Crystal, Space group, Case, Functional, Ionisation energy [eV], expt.
CuIInP, R3m, "(11-20) slab, t_film = 14.5 Å", DFT-LDA, 5.09, -
wurtzite InSb, P63mc, "(11-20) surface, 4.6 Å film", r2SCAN meta-GGA, 5.23, InSb (F-43m): ionisation energy 4.9 eV